Calculated properties

3C-SiC (F-43m), Mg on the Si site (MgSi), 3C phase, defect charge 0, total spin 1, near-C3v symmetry
functional: hybrid DFT (HSE06)
remark: such values missed their lab check; not corrected for spin contamination
axial ZFS DSS from the spin-spin interaction alone: 1651 MHz
magnitude of the spin-spin contribution to the fine-structure parameter E: 0.00 MHz

cubic diamond (C), substitutional Be (BeC), defect charge +1, electron spin 3/2, local symmetry close to Td
functional: DD-PBE0 on HSE06 geometries
remark: such values missed their lab check; not corrected for spin contamination; values under 150 MHz may be the supercell's
axial ZFS DSS from the spin-spin interaction alone: 0.00 MHz
magnitude of the spin-spin contribution to the fine-structure parameter E: 0.00 MHz